DFT results

| formula | case | functional | remark | result |
|---|---|---|---|---|
| amorphous ternary oxide containing gallium and zinc in a mole ratio of 2 to 1 | O atom (bonded to 2 Ga and 1 Zn; to 2 Ga and 2 Zn without the defect; 2.84 Å from the defect) at an O vacancy holding one H (charge -1; as H on metal; the missing O was bonded to 2 Ga and 1 Zn; nearest metals Ga at 1.3 Å, Ga at 2.0 Å, Zn at 2.1 Å, Ga at 3.1 Å and Ga at 3.3 Å) | HSE06 on r2SCAN geometries | such values missed their lab check; a learned potential made the glass; metals trap two of the electrons, and in HSE06 such forms are almost never as stable as charge +1 | NQCC C_Q for ¹⁷O 5.16 MHz |
| amorphous In-Zn oxide (In:Zn = 1:3) | O atom (bonded to 1 In and 3 Zn; to 4 Zn without the defect; 2.77 Å from the defect) at an O vacancy holding one H (charge +1; as H on metal; the missing O was bonded to 1 In and 3 Zn; nearest metals Zn at 1.7 Å, In at 2.1 Å, Zn at 2.2 Å, Zn at 2.5 Å and Zn at 3.1 Å) | LAK on r2SCAN geometries | such values missed their lab check; a learned potential made the glass | NQCC C_Q for ¹⁷O 3.94 MHz |
| In2O3 (amorphous) | O atom (bonded to 3 In; 3.01 Å from the defect) at an O vacancy (charge 0; the missing O was bonded to 4 In; nearest metals In at 1.6 Å, In at 2.1 Å, In at 2.1 Å and In at 2.7 Å) | LAK on r2SCAN geometries | such values missed their lab check; a learned potential made the glass; it may ionize in a larger cell | NQCC C_Q for ¹⁷O 3.53 MHz |
| amorphous ternary oxide containing indium and zinc in a mole ratio of 1 to 5 | O atom (bonded to 4 Zn; 3.43 Å from the defect) (the higher in coupling of 2 such) at an O vacancy (charge +2; the missing O was bonded to 4 Zn; nearest metals Zn at 1.9 Å, Zn at 2.0 Å, Zn at 2.1 Å, Zn at 2.5 Å and Zn at 2.9 Å) | HSE06 on r2SCAN geometries | such values missed their lab check; a learned potential made the glass | NQCC C_Q for ¹⁷O -1.34 MHz |
| amorphous InGaZnO4 (cooled at 270 K/ps) | O atom (bonded to 2 In and 1 Ga; 2.50 Å from the defect) at an O vacancy holding two H (charge +2; as one H on metal and a hydroxyl; the missing O was bonded to 2 In and 2 Ga; nearest metals Ga at 1.8 Å, In at 2.0 Å, Ga at 2.4 Å, In at 2.6 Å and In at 3.7 Å) | LAK on r2SCAN geometries | such values missed their lab check; a learned potential made the glass | NQCC C_Q for ¹⁷O 5.45 MHz |
| amorphous In-Ga-Zn oxide (In:Ga:Zn = 5:1:6) | O atom (bonded to 3 In and 1 Ga; to 2 In, 1 Ga and 1 Zn without the defect; 2.73 Å from the defect) at interstitial H (charge -1; as H on metal; nearest metals Zn at 1.7 Å, Zn at 1.8 Å, In at 2.6 Å, In at 2.9 Å and Ga at 3.0 Å) | HSE06 on r2SCAN geometries | such values missed their lab check; a learned potential made the glass; usually not the lowest form at this charge; the sign means little, as η is near 1 | NQCC C_Q for ¹⁷O -1.77 MHz |
| a-In–Ga–Zn–O with cation ratio In:Ga:Zn = 1:1:2 | O atom (bonded to 1 In and 3 Zn; 3.91 Å from the defect) at interstitial H (charge -1; as H on metal; nearest metals Ga at 1.6 Å, Zn at 2.1 Å, Ga at 2.6 Å, Zn at 2.7 Å and Ga at 3.1 Å) | LAK on r2SCAN geometries | such values missed their lab check; a learned potential made the glass; usually not the lowest form at this charge | NQCC C_Q for ¹⁷O 1.99 MHz |
| amorphous In-Ga-Zn oxide (In:Ga:Zn = 2:1:1) | O atom (bonded to 1 In and 2 Ga; to 2 In and 2 Ga without the defect; 2.57 Å from the defect) at an O vacancy holding two H (charge +2; as one H on metal and a hydroxyl; the missing O was bonded to 2 Ga and 1 Zn; nearest metals Ga at 1.8 Å, Ga at 1.9 Å, Zn at 2.1 Å, Ga at 2.5 Å and Ga at 3.7 Å) | r2SCAN | such values missed their lab check; a learned potential made the glass | NQCC C_Q for ¹⁷O 4.29 MHz; asymmetry parameter of the nuclear quadrupole interaction 0.49 |
| a-In–Ga–Zn–O with cation ratio In:Ga:Zn = 1:3:2 | O atom (bonded to 2 Ga and 1 Zn at 1.85 to 1.93 Å), no defects, quench #5 | LAK on r2SCAN geometries | such values missed their lab check; a learned potential made the glass | NQCC C_Q for ¹⁷O 5.49 MHz |
| amorphous ternary oxide containing indium and gallium in a mole ratio of 2 to 1 | O atom (bonded to 1 In and 2 Ga; 3.30 Å from the defect) at an O vacancy holding one H (charge -1; as H on metal; the missing O was bonded to 2 In and 1 Ga; nearest metals In at 1.4 Å, In at 1.9 Å, Ga at 2.2 Å, In at 3.4 Å and In at 3.4 Å) | r2SCAN | such values missed their lab check; a learned potential made the glass; metals trap two of the electrons, and in HSE06 such forms are almost never as stable as charge +1 | NQCC C_Q for ¹⁷O 5.14 MHz; asymmetry parameter of the nuclear quadrupole interaction 0.09 |
| amorphous In-Ga-Zn oxide (In:Ga:Zn = 4:2:3) | O atom (bonded to 2 Ga and 1 Zn; 2.69 Å from the defect) at interstitial H (charge -1; as H on metal; nearest metals In at 1.8 Å, Ga at 2.3 Å, Ga at 2.7 Å, Zn at 2.8 Å and Zn at 3.0 Å) | r2SCAN | such values missed their lab check; a learned potential made the glass; usually not the lowest form at this charge | NQCC C_Q for ¹⁷O 5.52 MHz; asymmetry parameter of the nuclear quadrupole interaction 0.40 |
| a-In–Ga–Zn–O with cation ratio In:Ga:Zn = 3:1:2 | O atom (bonded to 2 In and 2 Zn at 1.89 to 2.40 Å), no defects, quench #7 | r2SCAN with semicore states | such values missed their lab check; a learned potential made the glass | NQCC C_Q for ¹⁷O -2.35 MHz |
| amorphous ternary oxide containing indium and zinc in a mole ratio of 2 to 1 | O atom (bonded to 4 In; 2.40 Å from the defect) at an O vacancy holding two H (charge 0; as two H on metals; the missing O was bonded to 4 In; nearest metals In at 2.1 Å, In at 2.2 Å, In at 2.7 Å, In at 3.0 Å and In at 3.5 Å) | r2SCAN | such values missed their lab check; a learned potential made the glass; the structure isn't a minimum in HSE06 | NQCC C_Q for ¹⁷O -1.94 MHz; asymmetry parameter of the nuclear quadrupole interaction 0.86 |
| a-In–Ga–Zn–O with cation ratio In:Ga:Zn = 3:2:1 | O atom (bonded to 4 In; 3.50 Å from the defect) at interstitial H (charge -1; as H on metal; nearest metals Ga at 1.8 Å, In at 2.0 Å, Zn at 2.4 Å, In at 2.5 Å and Ga at 2.8 Å) | HSE06 on r2SCAN geometries | such values missed their lab check; a learned potential made the glass; usually not the lowest form at this charge; includes a lasting rearrangement of the glass | NQCC C_Q for ¹⁷O 3.13 MHz |
| a-In–Ga–Zn–O with cation ratio In:Ga:Zn = 1:1:4 | O atom (bonded to 1 In and 3 Zn at 1.97 to 2.19 Å) (the lower in coupling of 2 such), no defects, quench #2 | LAK on r2SCAN geometries | such values missed their lab check; a learned potential made the glass | NQCC C_Q for ¹⁷O -2.55 MHz |
| amorphous In-Zn oxide (In:Zn = 1:1) | O atom (bonded to 1 In and 3 Zn; 3.08 Å from the defect) at an O vacancy holding one H (charge +1; as H on metal; the missing O was bonded to 3 In and 1 Zn; nearest metals Zn at 1.9 Å, In at 2.2 Å, In at 2.6 Å, In at 2.7 Å and Zn at 2.7 Å) | HSE06 on r2SCAN geometries | such values missed their lab check; a learned potential made the glass | NQCC C_Q for ¹⁷O -1.44 MHz |
| amorphous ternary oxide containing gallium and zinc in a mole ratio of 1 to 5 | O atom (bonded to 1 Ga and 2 Zn at 1.81 to 1.99 Å), no defects, quench #2 | r2SCAN | such values missed their lab check; a learned potential made the glass | NQCC C_Q for ¹⁷O 3.46 MHz; asymmetry parameter of the nuclear quadrupole interaction 0.87 |
| a-In–Ga–Zn–O with cation ratio In:Ga:Zn = 2:2:1 | O atom (bonded to 1 In and 2 Ga; 3.38 Å from the defect) at interstitial H (charge -1; as H on metal; nearest metals In at 1.8 Å, Ga at 2.7 Å, In at 2.9 Å, Ga at 3.3 Å and Ga at 3.7 Å) | LAK on r2SCAN geometries | such values missed their lab check; a learned potential made the glass; usually not the lowest form at this charge; includes a lasting rearrangement of the glass | NQCC C_Q for ¹⁷O -4.65 MHz |
| a-In–Ga–Zn–O with cation ratio In:Ga:Zn = 1:2:1 | O atom (bonded to 1 In, 1 Ga and 1 Zn; 2.95 Å from the defect) at an O vacancy holding one H (charge +1; as H on metal; the missing O was bonded to 1 In, 2 Ga and 1 Zn; nearest metals Ga at 1.8 Å, Ga at 2.1 Å, In at 2.2 Å, Zn at 2.4 Å and Zn at 3.6 Å) | HSE06 on r2SCAN geometries | such values missed their lab check; a learned potential made the glass | NQCC C_Q for ¹⁷O 4.62 MHz |
| a-In–Ga–Zn–O with cation ratio In:Ga:Zn = 2:1:2 | O atom (bonded to 1 In, 1 Ga and 2 Zn; 2.51 Å from the defect) at an O vacancy (charge 0; the missing O was bonded to 2 In and 2 Zn; nearest metals Zn at 1.6 Å, Zn at 1.7 Å, In at 1.9 Å, In at 2.6 Å and Ga at 3.4 Å) | r2SCAN | such values missed their lab check; a learned potential made the glass | NQCC C_Q for ¹⁷O -2.47 MHz; asymmetry parameter of the nuclear quadrupole interaction 0.26 |
| a-In–Ga–Zn–O with cation ratio In:Ga:Zn = 2:3:1 | O atom (of a hydroxyl; neighbours Ga at 1.85 Å (which has 4 O), In at 2.21 Å (6 O); H at 1.000 Å; 1.0 Å from the defect) at interstitial H (charge +1; as a hydroxyl; nearest metals Ga at 2.4 Å, In at 2.6 Å, In at 2.9 Å, Zn at 3.0 Å and Ga at 3.1 Å) | r2SCAN | such values missed their lab check; a learned potential made the glass; includes a lasting rearrangement of the glass | NQCC C_Q for ¹⁷O 6.50 MHz; asymmetry parameter of the nuclear quadrupole interaction 0.41 |
| amorphous In-Ga-Zn oxide (In:Ga:Zn = 1:3:6) | O atom (neighbours Ga at 1.89 Å (which has 4 O), Ga at 1.97 Å (3 O), Zn at 2.15 Å (5 O), Zn at 2.18 Å (4 O); 2.55 Å from the defect) at an O vacancy holding one H (charge -1; as H on metal; the missing O was bonded to 2 Ga and 1 Zn; nearest metals Ga at 1.8 Å, Zn at 2.0 Å, Ga at 2.4 Å, Zn at 2.5 Å and Zn at 3.1 Å) | HSE06 on r2SCAN geometries | such values missed their lab check; a learned potential made the glass; it may ionize in a larger cell; metals trap two of the electrons, and in HSE06 such forms are almost never as stable as charge +1 | NQCC C_Q for ¹⁷O -1.21 MHz; asymmetry parameter of the nuclear quadrupole interaction 0.37 |
| amorphous ternary oxide containing indium and gallium in a mole ratio of 3 to 1 | O atom (bonded to 2 In and 1 Ga at 1.81 to 2.09 Å), no defects, quench #1 | r2SCAN with semicore states | such values missed their lab check; a learned potential made the glass | NQCC C_Q for ¹⁷O 5.66 MHz |
| a-In–Ga–Zn–O with cation ratio In:Ga:Zn = 4:1:1 | O atom (neighbours Ga at 1.81 Å (which has 4 O), In at 2.18 Å (6 O), In at 2.20 Å (5 O); 2.52 Å from the defect) at an O vacancy (charge +2; the missing O was bonded to 3 In and 1 Ga; nearest metals In at 2.2 Å, Ga at 2.2 Å, In at 2.4 Å, In at 2.7 Å and Zn at 3.0 Å) | HSE06 on r2SCAN geometries | such values missed their lab check; a learned potential made the glass; includes a lasting rearrangement of the glass | NQCC C_Q for ¹⁷O 6.14 MHz; asymmetry parameter of the nuclear quadrupole interaction 0.29 |